First-principles data

| Formula | Space group | Functional | Bulk modulus [GPa] |
|---|---|---|---|
| quaternary Heusler CrFeCoGe | F-43m | SevenNet-0 (machine-learned potential) | 204 |
| tetragonal CdInGaSiAs₄ | I-4 | HSE06 | 67 |
| rhombohedral Zr₈C₅N₃ | R-3m | PET-OMAD-S (machine-learned potential) | 226 |
| Cd2Ge2PSb3 | C2 | PET-OMAD-S (machine-learned potential) | 51 |
| orthorhombic Pd₂Cu₇Al₂Sn | Imm2 | PET-OMat-S (machine-learned potential) | 128 |
| hexagonal NbPtCu | P-6m2 | MACE-MPA-0 (machine-learned potential) | 224 |
| orthorhombic Sr₈MgIn₂ | Immm | PBEsol | 18 |
| hexagonal CaPd₃Al₂ | P6/mmm | HSE06 | 110 |
| tetragonal FeIr₃Rh₁₂ | P4/mmm | PBEsol | 301 |
| orthorhombic Ba₂SrO₃ | Immm | rigid-ion Morse (force field) | 62 |
| orthorhombic ordered W₁.₅Mo₁.₅Al | Pmm2 | HSEsol | 272 |
| Ta6WMo | I4/mmm | EAM (force field) | 209 |